Calculated properties

Q: What does GGA-PBE give for NbTi3N4 (space group #123) (+2.4% uniaxial strain along [110], other dimensions held)?
A: The average nearest-neighbor distance is 2.117 Å, the minimum first-shell distance around N is 2.104 Å and the distance from nitrogen to the furthest atom in its first coordination sphere is 2.202 Å.

Task: estimate the GGA-PBEsol result for ordered InP0.25Sb0.75 (space group #156) (on the lattice of In4AsSb3).
Answer: average nearest-neighbor distance 2.736 Å and average nearest-neighbor distance at the 4-coordinate P site 2.672 Å